Simulation summary

formula, case, functional, remark, isotropic ¹⁷O hyperfine coupling [MHz], principal ¹⁷O hyperfine value (smallest in size) [MHz], principal ¹⁷O hyperfine value (middle in size) [MHz], principal ¹⁷O hyperfine value (largest in size) [MHz]
In-Ga-O in the amorphous phase (In:Ga at. ratio 1:2), "O atom (neighbours Ga at 1.86 Å (which has 4 O), Ga at 1.91 Å (4 O), Ga at 2.04 Å (4 O); 2.67 Å from the defect) at an O vacancy holding one H (charge 0; as H on metal; the missing O was bonded to 2 In and 1 Ga; nearest metals In at 1.8 Å, Ga at 1.9 Å, In at 2.4 Å, Ga at 3.2 Å and Ga at 3.3 Å)", r²SCAN, not checked against measurements; a learned potential made the glass; it may ionize in a larger cell; this form is never the stable one in HSE06, -54.4, -47.4, -47.7, -68.0
amorphous InGaZnO_x (In/Ga/Zn molar ratio 4/1/1), "O atom (neighbours Zn at 1.97 Å (which has 4 O), In at 2.16 Å (5 O), In at 2.21 Å (4 O), In at 2.29 Å (6 O); 2.87 Å from the defect) at an O vacancy (charge +1; the missing O was bonded to 3 In and 2 Zn; nearest metals In at 2.4 Å, Zn at 2.4 Å, In at 2.5 Å, Zn at 2.5 Å and In at 2.6 Å)", r²SCAN, not checked against measurements; a learned potential made the glass; it may ionize in a larger cell; this form is never the stable one in HSE06, -70.1, -59.4, -59.7, -91.3
a-InGaZnO4, "O atom (neighbours Zn at 1.85 Å (which has 4 O), Zn at 1.98 Å (4 O), Zn at 2.00 Å (4 O), In at 2.26 Å (6 O); 2.45 Å from the defect) at interstitial H (charge 0; as H on metal; nearest metals Zn at 1.8 Å, Zn at 2.4 Å, Ga at 2.4 Å, In at 2.5 Å and In at 2.9 Å)", HSE06 on r2SCAN geometries, a learned potential made the glass; this form is never the stable one in HSE06, -24.1, -9.0, -9.1, -54.3
Ga-Zn-O in the amorphous phase (Ga:Zn at. ratio 1:2), "O atom (neighbours Zn at 1.91 Å (which has 3 O), Zn at 1.93 Å (4 O), Zn at 1.98 Å (4 O), Zn at 2.02 Å (4 O); 3.24 Å from the defect) at an O vacancy (charge +1; the missing O was bonded to 4 Zn; nearest metals Zn at 1.8 Å, Zn at 2.0 Å, Zn at 2.1 Å, Ga at 2.9 Å and Zn at 3.0 Å)", r²SCAN, not checked against measurements; a learned potential made the glass; this form is never the stable one in HSE06, -20.9, -13.1, -13.3, -36.4
Ga-Zn-O in the amorphous phase (Ga:Zn at. ratio 1:1), "O atom (neighbours Ga at 1.82 Å (which has 3 O), Ga at 1.88 Å (4 O), Zn at 2.03 Å (3 O); 2.59 Å from the defect) at an O vacancy (charge +1; the missing O was bonded to 2 Ga and 2 Zn; nearest metals Ga at 1.9 Å, Zn at 1.9 Å, Zn at 2.5 Å, Zn at 3.0 Å and Ga at 3.1 Å)", r²SCAN, not checked against measurements; a learned potential made the glass; this form is never the stable one in HSE06, -90.0, -75.0, -75.0, -121
amorphous InGaZnO_x (In/Ga/Zn molar ratio 5/1/6), "O atom (neighbours Zn at 1.95 Å (which has 4 O), Zn at 1.98 Å (4 O), Zn at 2.04 Å (5 O), In at 2.21 Å (4 O); 3.39 Å from the defect) at an O vacancy (charge +1; the missing O was bonded to 1 In, 1 Ga and 2 Zn; nearest metals Ga at 1.9 Å, In at 2.0 Å, Zn at 2.0 Å, Zn at 2.8 Å and Zn at 2.9 Å)", HSE06 on r2SCAN geometries, not checked against measurements; a learned potential made the glass; it may ionize in a larger cell; this form is never the stable one in HSE06, -42.6, -33.6, -34.0, -60.3
amorphous InGaZnO_x (In/Ga/Zn molar ratio 2/1/3), "O atom (neighbours Zn at 1.92 Å (which has 4 O), Ga at 2.02 Å (5 O), In at 2.26 Å (5 O), In at 2.37 Å (5 O); 2.54 Å from the defect) at an O vacancy (charge +1; the missing O was bonded to 2 In and 2 Zn; nearest metals In at 1.8 Å, Zn at 1.8 Å, Zn at 2.4 Å, In at 2.4 Å and Zn at 3.7 Å)", HSE06 on r2SCAN geometries, not checked against measurements; a learned potential made the glass; it may ionize in a larger cell; this form is never the stable one in HSE06, -41.7, -29.3, -29.4, -66.2
amorphous In-Ga-Zn oxide (In:Ga:Zn = 4:2:3), "O atom (neighbours In at 2.12 Å (which has 5 O), In at 2.16 Å (4 O), In at 2.22 Å (6 O), In at 2.47 Å (6 O); 2.79 Å from the defect) at an O vacancy (charge +1; the missing O was bonded to 3 In and 1 Zn; nearest metals Zn at 2.0 Å, In at 2.1 Å, In at 2.6 Å, In at 3.1 Å and Zn at 3.6 Å)", HSE06 on r2SCAN geometries, not checked against measurements; a learned potential made the glass; it may ionize in a larger cell; this form is never the stable one in HSE06, -127, -113, -114, -154
amorphous InGaZnO_x (In/Ga/Zn molar ratio 1/3/6), "O atom (neighbours Ga at 1.85 Å (which has 3 O), Ga at 1.88 Å (4 O), Zn at 1.98 Å (5 O); 2.97 Å from the defect) at an O vacancy (charge +1; the missing O was bonded to 1 In, 1 Ga and 1 Zn; nearest metals Ga at 2.1 Å, In at 2.1 Å, Zn at 2.5 Å, Zn at 3.2 Å and Ga at 3.4 Å)", HSE06 on r2SCAN geometries, not checked against measurements; a learned potential made the glass; this form is never the stable one in HSE06, -71.8, -60.5, -61.0, -94.0
amorphous InGaZnO_x (In/Ga/Zn molar ratio 2/1/2), "O atom (neighbours Ga at 1.84 Å (which has 4 O), In at 2.07 Å (4 O), In at 2.26 Å (7 O); 2.46 Å from the defect) at an O vacancy (charge +1; the missing O was bonded to 1 In, 1 Ga and 1 Zn; nearest metals Zn at 1.8 Å, In at 1.9 Å, Ga at 2.4 Å, Zn at 3.0 Å and In at 3.3 Å)", r²SCAN, not checked against measurements; a learned potential made the glass; this form is never the stable one in HSE06, -50.4, -38.5, -38.8, -73.8
amorphous InGaZnO_x (In/Ga/Zn molar ratio 3/1/2), "O atom (neighbours Ga at 1.86 Å (which has 4 O), Zn at 2.06 Å (4 O), In at 2.12 Å (3 O), In at 2.38 Å (6 O); 4.01 Å from the defect) at an O vacancy holding one H (charge 0; as H on metal; the missing O was bonded to 3 In; nearest metals In at 2.0 Å, In at 2.2 Å, In at 2.4 Å, Zn at 3.4 Å and Zn at 3.5 Å)", LAK on r2SCAN geometries, not checked against measurements; a learned potential made the glass; it may ionize in a larger cell; this form is never the stable one in HSE06, -108, -98.0, -98.0, -128
In-Ga-O in the amorphous phase (In:Ga at. ratio 1:5), "O atom (neighbours Ga at 1.89 Å (which has 5 O), Ga at 2.04 Å (6 O), Ga at 2.08 Å (5 O), In at 2.09 Å (5 O); 2.72 Å from the defect) at an O vacancy (charge +1; the missing O was bonded to 2 In and 2 Ga; nearest metals Ga at 2.1 Å, In at 2.2 Å, In at 2.2 Å, Ga at 2.6 Å and Ga at 3.1 Å)", r²SCAN, not checked against measurements; a learned potential made the glass; this form is never the stable one in HSE06, -55.6, -44.5, -45.0, -77.3
Ga-Zn-O in the amorphous phase (Ga:Zn at. ratio 1:5), "O atom (neighbours Zn at 1.91 Å (which has 4 O), Zn at 1.97 Å (4 O), Zn at 1.99 Å (4 O), Zn at 2.00 Å (4 O); 2.66 Å from the defect) at interstitial H (charge 0; as H on metal; nearest metals Zn at 1.8 Å, Zn at 1.8 Å, Zn at 2.6 Å, Zn at 2.7 Å and Zn at 3.1 Å)", HSE06 on r2SCAN geometries, a learned potential made the glass; the structure isn't a minimum in HSE06; this form is never the stable one in HSE06, -14.2, -1.5, -1.7, -39.5
amorphous In-Ga-Zn oxide (In:Ga:Zn = 1:1:2), "O atom (neighbours Ga at 1.87 Å (which has 4 O), Zn at 1.93 Å (4 O), In at 2.06 Å (3 O); 3.46 Å from the defect) at an O vacancy (charge +1; the missing O was bonded to 1 In, 1 Ga and 2 Zn; nearest metals In at 1.8 Å, Zn at 2.4 Å, Zn at 2.4 Å, Ga at 2.7 Å and Zn at 3.4 Å)", r²SCAN, not checked against measurements; a learned potential made the glass; this form is never the stable one in HSE06, -32.3, -20.2, -20.4, -56.5
amorphous In-Ga-Zn oxide (In:Ga:Zn = 1:4:1), "O atom (neighbours Ga at 1.88 Å (which has 4 O), Ga at 1.94 Å (4 O), Ga at 2.15 Å (5 O); 2.92 Å from the defect) at an O vacancy (charge +1; the missing O was bonded to 3 In and 1 Ga; nearest metals Ga at 1.9 Å, In at 2.3 Å, In at 2.6 Å, In at 2.6 Å and Ga at 3.2 Å)", r²SCAN, not checked against measurements; a learned potential made the glass; this form is never the stable one in HSE06, -61.1, -51.4, -51.5, -80.5
a-Ga2O3, "O atom (neighbours Ga at 1.85 Å (which has 4 O), Ga at 1.88 Å (4 O), Ga at 1.92 Å (4 O); 3.63 Å from the defect) at an O vacancy holding one H (charge 0; as H on metal; the missing O was bonded to 3 Ga; nearest metals Ga at 1.7 Å, Ga at 1.9 Å, Ga at 2.1 Å, Ga at 2.8 Å and Ga at 3.1 Å)", r²SCAN, not checked against measurements; a learned potential made the glass; this form is never the stable one in HSE06, -116, -105, -106, -138
Ga-Zn-O in the amorphous phase (Ga:Zn at. ratio 2:1), "O atom (neighbours Ga at 1.80 Å (which has 3 O), Zn at 1.98 Å (5 O), Zn at 1.98 Å (5 O); 2.04 Å from the defect) at an O vacancy holding one H (charge 0; as H on metal; the missing O was bonded to 2 Ga and 1 Zn; nearest metals Ga at 1.6 Å, Ga at 1.8 Å, Zn at 2.1 Å, Ga at 3.2 Å and Ga at 3.3 Å)", LAK on r2SCAN geometries, not checked against measurements; a learned potential made the glass; this form is never the stable one in HSE06, -28.9, -15.6, -15.9, -55.1
amorphous In-Ga-Zn oxide (In:Ga:Zn = 1:3:2), "O atom (neighbours Ga at 1.86 Å (which has 4 O), Ga at 1.88 Å (3 O), Zn at 1.97 Å (4 O); 2.87 Å from the defect) at an O vacancy (charge +1; the missing O was bonded to 2 Ga and 1 Zn; nearest metals Ga at 1.7 Å, Zn at 2.9 Å, Ga at 3.0 Å, Ga at 3.1 Å and Ga at 3.3 Å)", r²SCAN, not checked against measurements; a learned potential made the glass; this form is never the stable one in HSE06, -79.0, -68.0, -69.0, -101
In-Zn-O in the amorphous phase (In:Zn at. ratio 1:3), "O atom (neighbours In at 2.05 Å (which has 6 O), In at 2.08 Å (4 O), In at 2.16 Å (6 O); 2.49 Å from the defect) at an O vacancy holding two H (charge +1; as two H on metals; the missing O was bonded to 1 In and 3 Zn; nearest metals In at 1.9 Å, Zn at 2.1 Å, Zn at 2.2 Å, Zn at 2.4 Å and In at 3.3 Å)", r²SCAN, a learned potential made the glass; the structure isn't a minimum in HSE06; this form is never the stable one in HSE06, -16.3, -5.6, -5.8, -37.5
amorphous In-Ga-Zn oxide (In:Ga:Zn = 3:2:1), "O atom (neighbours Ga at 1.86 Å (which has 3 O), Ga at 2.08 Å (6 O), In at 2.16 Å (4 O), In at 2.32 Å (6 O); 3.22 Å from the defect) at an O vacancy holding one H (charge 0; as H on metal; the missing O was bonded to 1 In, 2 Ga and 1 Zn; nearest metals In at 1.8 Å, Ga at 2.0 Å, Zn at 2.2 Å, Ga at 2.5 Å and Ga at 3.5 Å)", LAK on r2SCAN geometries, not checked against measurements; a learned potential made the glass; it may ionize in a larger cell; this form is never the stable one in HSE06, -51.5, -40.6, -40.9, -72.9
amorphous InGaZnO_x (In/Ga/Zn molar ratio 1/2/1), "O atom (neighbours Ga at 1.83 Å (which has 3 O), In at 2.16 Å (5 O), In at 2.21 Å (6 O); 2.78 Å from the defect) at an O vacancy (charge +1; the missing O was bonded to 1 In, 1 Ga and 1 Zn; nearest metals Ga at 1.9 Å, In at 2.1 Å, Zn at 2.1 Å, Zn at 3.4 Å and Ga at 3.5 Å)", HSE06 on r2SCAN geometries, not checked against measurements; a learned potential made the glass; this form is never the stable one in HSE06, -68.0, -48.0, -48.0, -107
amorphous In-Ga-Zn oxide (In:Ga:Zn = 3:1:1), "O atom (neighbours Ga at 1.86 Å (which has 4 O), Ga at 1.91 Å (3 O), In at 2.07 Å (5 O); 2.64 Å from the defect) at an O vacancy holding one H (charge 0; as H on metal; the missing O was bonded to 3 In and 1 Ga; nearest metals Ga at 1.6 Å, In at 2.3 Å, In at 2.5 Å, In at 3.6 Å and Ga at 3.8 Å)", HSE06 on r2SCAN geometries, not checked against measurements; a learned potential made the glass; it may ionize in a larger cell; this form is never the stable one in HSE06, -134, -124, -124, -153
Ga-Zn-O in the amorphous phase (Ga:Zn at. ratio 5:1), "O atom (neighbours Ga at 1.87 Å (which has 4 O), Ga at 1.87 Å (4 O), Ga at 1.89 Å (4 O); 2.83 Å from the defect) at an O vacancy holding one H (charge 0; as H on metal; the missing O was bonded to 3 Ga; nearest metals Ga at 1.7 Å, Ga at 1.8 Å, Ga at 2.0 Å, Ga at 3.2 Å and Ga at 3.5 Å)", HSE06 on r2SCAN geometries, not checked against measurements; a learned potential made the glass; this form is never the stable one in HSE06, -76.1, -68.0, -68.6, -91.8
amorphous In-Zn oxide (In:Zn = 2:1), "O atom (neighbours Zn at 1.96 Å (which has 4 O), Zn at 1.97 Å (3 O), In at 2.19 Å (6 O), In at 2.41 Å (6 O); 3.52 Å from the defect) at an O vacancy (charge +1; the missing O was bonded to 1 In and 2 Zn; nearest metals Zn at 1.8 Å, In at 2.1 Å, Zn at 2.5 Å, In at 3.5 Å and In at 3.5 Å)", r²SCAN, not checked against measurements; a learned potential made the glass; this form is never the stable one in HSE06, -30.2, -20.4, -20.6, -49.6